Calculated properties

CuAgAu2Ga4O8 (C2/m) by MACE-MPA-0 (machine-learned potential) => average volume per atom 12 Å^3/atom
Cd3PI3 (Pm), substitutional arsenic on the phosphorus site, 1 in every 4 substituted by PET-OMat-S (machine-learned potential) => substitution energy 0.0 eV
InGa2As2Sb (I-4m2), (100)-oriented surface, slab thickness = 8.4 Å by DFT (LDA) => IP 4.8 eV
Ti6Rh7Al16 (Fm-3m), Zr substituting for Ti, 1 in 6 by DFT (r2SCAN) => unit cell dimension a 12.08 Å, average nearest-neighbor distance at the 16-coordinate dopant site 3.069 Å, atomic volume change ΔΩ/Ω0 0.932 %
ZnTiO3 (Cmc2_1), (010)-oriented surface, slab thickness = 13.7 Å by DFT (r2SCAN) => IP 6.4 eV
VMo3 (Immm), (010)-oriented surface, slab thickness = 4.4 Å by N12 (remark: doubtful: it includes the strain energy of another functional's geometry) => surface energy σ 3.0 J/m^2
ordered Sn0.5Ge0.5S0.75Se1.25 (Pm), two-dimensional (2D) nanosheet, layer number N = 1 by PBEsol+D3 (remark: doubtful) => electron affinity 5.7 eV
La2AuZn4Al3 (P-4m2), neutral aluminum-site vacancy (5-fold site), simulation box of 30 atoms by DFT (r2SCAN) => density of states within about 0.4 eV of the Fermi energy 0.494 states/eV per atom
Ag2FeSiS4 (Pc), substitutional bismuth on the silicon site, 1 in every 4 substituted by r²SCAN+rVV10 => total spin magnetic moment of the cell 17 Bohr magnetons, largest on-site spin moment 3.500 Bohr magnetons
Nb2Fe (I4/mcm), (100) surface, 12.0 Å film by TASK => calculated Eg 0.0 eV
H2Pb3O3I2 (P-1), neutral iodine-site vacancy (1-fold site), simulation box of 40 atoms by hybrid DFT (HSE06) => calculated largest energy gap near the Fermi level 1.942 eV, calculated electronic gap between occupied and empty levels 0.866 eV, total spin magnetic moment of the cell 1 Bohr magnetons, largest on-site spin moment 0.251 Bohr magnetons
1T-PtTe2, substitutional ruthenium on the platinum site, 1 in every 9 substituted by DFT (r2SCAN) (remark: doubtful: it includes the strain energy of another functional's geometry) => substitution energy 0.4 eV
Ag2CuAl2 (R3m), (11-20)-oriented surface, slab thickness = 7.1 Å by SevenNet-l3i5 (machine-learned potential) => surface energy σ 0.9 J/m^2
InGaS2 (P63mc), sheet, 1 layer by r²SCAN+D3(BJ) => average electron effective mass 0.23 m₀
Ca2ScO3, film with its surfaces parallel to the (001) planes, approx. thickness: 10 Å, orientation: {110} (parent cubic basis), substitution: Mg for outermost Ca by hybrid DFT (HSE06) => work function 4.1 eV
Zr4CuGa (I422) by DFT-PBEsol => density of states within about 0.4 eV of the Fermi energy 1.040 states/eV per atom